Calculated properties

Formula & Space group & Case & Functional & Isomer shift at Ir nuclei with respect to a metallic Ir absorber [mm/s] \\
\hline
Ba3Ir2Ga3 & Cmcm, No. 63 & recoil-free γ-ray resonance absorption by iridium-193 & r2SCAN & 1.08 \\